crystal of WS$_2$ with tantalum doping of 10^20.6 per cm³, thermally annealed at 425 °C following 1000 °C growth at anion share 0.8 under hydrogen at 10^−3.5 bar by VASP (PBEsol) (remark: hydrogen from H2 or its compound with the anion, whichever gives it the lower chemical potential; an upper limit) => common logarithm of the compensating charge per cubic centimetre 12